Calculated properties

We ran HSE06 on the (001) surface of PPd4 (I41/a) (11.1 Å film) and found that its calculated band gap is 0.00 eV. When BiF5Ni (C2/c) is calculated with r2SCAN (remark: not the ground state), the a-axis lattice constant is 9.156 angstrom, the lattice parameter b is 6.632 angstrom and the unit cell dimension c is 7.716 angstrom.